{"formula": "CsBe4As3", "sg": "P4/mmm", "xc": "TPSS", "mean electron mass [electron masses]": 0.36}
{"formula": "YLaSe₄", "sg": "C2/m", "xc": "HISS", "mean electron mass [electron masses]": 0.42}
{"formula": "YIn6GaN8", "sg": "P3m1", "xc": "r²SCAN", "mean electron mass [electron masses]": 0.08}
{"formula": "TiCa₄SiO₈", "sg": "Cmmm", "xc": "TASK", "remark": "doubtful", "mean electron mass [electron masses]": 1.28}
{"formula": "LiZnAs", "sg": "R-3m", "xc": "LDA", "mean electron mass [electron masses]": 0.07}
{"formula": "ZnLi₄As₂", "sg": "R3̄m", "xc": "r²SCAN", "mean electron mass [electron masses]": 0.54}
{"formula": "PtSn₂S₄Se₂", "sg": "P3m1", "xc": "LDA", "remark": "doubtful: the gap is so narrow that the bands may be inverted", "mean electron mass [electron masses]": 0.43}
{"formula": "Rb2Li2GeO4", "sg": "C2/m", "xc": "SCAN", "mean electron mass [electron masses]": 0.42}